Computed values

When PdP₂O₆ (No. 53) (under uniaxial strain of -1.5% in the [100] direction) is calculated with PBEsol, the strain-induced change in total energy is 1.026 meV atom⁻¹ and the σ (uniaxial, tension positive) is -1.569 GPa.
We ran HSE06 on CaCu₂SiS₄ (No. 121) (under uniaxial strain of +0.8% in the [100] direction) (remark: without LO-TO splitting) and found that its highest-frequency Γ mode without LO–TO splitting is 524 1/cm.
When V₃Cr (No. 123) (with the lattice vectors of Ta₃Cr) is calculated with optPBE-vdW (remark: doubtful), the frequency of the lowest Γ-point optical mode (negative values denote imaginary frequencies) is 105.6 1/cm.
We ran r²SCAN+D3(BJ) on TiMoSSe₃ (No. 156) (biaxially strained by -0.8% in the (0001) plane) and found that its lattice constant a is 3.324 Å, its unit-cell edge length c is 12.69 Å, its density ρ is 5.642 g/cm^3, its average distance from each atom to its closest neighbor is 2.490 Å, its minimum first-shell distance around Se is 2.528 Å and its d_max from Se to its first coordination shell is 2.553 Å.
We ran r2SCAN on A15 Nb₃Ir (biaxially strained by +1% in the (001) plane) and found that its DOS within ~0.2 eV of E_F is 0.564 states/eV per atom, its strain-induced change in total energy is 5.293 meV atom⁻¹ and its average in-plane stress (tensile positive) is 4.854 GPa.
When Ti₃Mo₅ (No. 38) is calculated with PET-OMat-S (machine-learned potential) (remark: without LO-TO splitting), the highest-frequency Γ mode without LO–TO splitting is 268 1/cm.
When MoPd₅ (No. 65) is calculated with MACE-MPA-0 (machine-learned potential), the average volume per atom is 15.3 Å³ per atom.
When TaZr₃C₂N₂ (No. 187) is calculated with PET-OMat-S (machine-learned potential), the frequency of the lowest Γ-point optical mode (negative values denote imaginary frequencies) is 101.2 1/cm.
When Pd₅AlGe (No. 123) is calculated with PBEsol, the frequency of the lowest Γ-point optical mode (negative values denote imaginary frequencies) is 92.91 1/cm.
We ran SevenNet-0 (machine-learned potential) on AlIn₃O₆ (No. 146) and found that its frequency of the lowest Γ-point optical mode (negative values denote imaginary frequencies) is 123.4 1/cm.
We ran SCAN on CdAl₄As₄S (No. 160) (remark: doubtful: it includes the strain energy of another functional's geometry) and found that its enthalpy of formation is -0.65 eV/atom.
When Mg3HgSe4 (P-43m) is calculated with PBEsol, the relative permittivity ε_r (electronic contribution, averaged over directions) is 6.119, the lattice thermal conductivity at 300 K, averaged over x, y and z is 3.004 W/mK, the mean κ_lat of the monoisotopic crystal at T = 300 K is 3.075 W/mK, the polarization-averaged long-wavelength refractive index is 2.474 and the birefringence Δn (n_e − n_o) is 0.000.
When PdGeS₄ (No. 10) (8 GPa) is calculated with LDA, the average volume per atom is 16.3 Å³ per atom.
When MgCdZn₂ (No. 119) is calculated with PBEsol, the compression modulus is 62 GPa.
We ran r2SCAN on KNa₄CuO₂Se (No. 123) (under uniaxial strain of -3% in the [001] direction) (remark: without LO-TO splitting) and found that its highest-frequency Γ mode without LO–TO splitting is 707 1/cm.
When TiAuAl (P-6m2) is calculated with EAM (force field) (remark: doubtful: it relaxed to a cell whose proportions differ from the given one's by over 8%), the average volume per atom is 18.0 Å³ per atom.